Simulation summary

[r2SCAN meta-GGA] underdense amorphous InGaZnO₄ of density 5.24 g/cm³, In atom (neighbours O at 2.05, 2.07 and 2.14 Å; nearest metal Zn at 3.25 Å; 3.18 Å from the defect) with the most spin in its sphere at an O vacancy holding one H (charge 0; as H on metal; the missing O was bonded to 2 Ga and 2 Zn; nearest metals Ga at 1.7 Å, Zn at 2.5 Å, Ga at 2.9 Å, In at 3.3 Å and Zn at 3.5 Å) (remark: not checked against measurements; a learned potential made the glass; this method's Ga and In couplings were 30 to 70% too small in two measured radicals; the isotropic part lacks core polarization; this form is never the stable one in HSE06): ¹¹⁵In isotropic hyperfine coupling constant = 5693 MHz, principal value of A(¹¹⁵In) with the smallest magnitude = 5589 MHz, middle eigenvalue of the In-115 hyperfine matrix (ordered by magnitude) = 5590 MHz, ¹¹⁵In A-tensor principal value (largest by absolute value) = 5899 MHz